P-4m2 Si3Ge with 7.5×10²⁰ Al atoms/cm³ occupying 2.08% of the Si positions, ordered alloy, periodic array of neutral dopants, site beside 2 Si and 2 Ge, at the undoped r2SCAN lattice, a competing form, moved to the site beside 4 Si, site symmetry -42m
functional: r2SCAN
remark: not checked against measurements
energy relative to the preferred form with site symmetry mm2: 0.18 eV
mean Al nearest-neighbour bond length: 2.421 Å
Al off-center displacement: 0.00 Å

Si3Ge in the P-4m2 structure with 4.17% Te occupancy of the Si sublattice (1.5×10²¹ cm⁻³), ordered alloy, periodic array of neutral dopants, site beside 2 Si and 2 Ge, at the undoped r2SCAN lattice, a competing form, moved to the site beside 4 Si, site symmetry -42m
functional: r2SCAN
remark: not checked against measurements
energy relative to the preferred form with site symmetry mm2: 0.25 eV
mean Te nearest-neighbour bond length: 2.659 Å
Te off-center displacement: 0.00 Å

Si3Ge (P-4m2) with Sn on 4.17% of the Si sites (1.5×10²¹ cm⁻³), ordered alloy, periodic array of neutral dopants, site beside 2 Si and 2 Ge, at the undoped r2SCAN lattice, a competing form, moved to the site beside 4 Si, site symmetry -42m
functional: r2SCAN
remark: not checked against measurements
energy relative to the preferred form with site symmetry mm2: 0.09 eV
mean Sn nearest-neighbour bond length: 2.531 Å
Sn off-center displacement: 0.00 Å

Si3Ge (P-4m2) with Sb on 4.17% of the Si sites (1.5×10²¹ cm⁻³), ordered alloy, periodic array of neutral dopants, site beside 2 Si and 2 Ge, at the undoped r2SCAN lattice, a competing form, moved to the site beside 4 Si, site symmetry -42m
functional: r2SCAN
remark: not checked against measurements
energy relative to the preferred form with site symmetry mm2: 0.11 eV
mean Sb nearest-neighbour bond length: 2.565 Å
Sb off-center displacement: 0.00 Å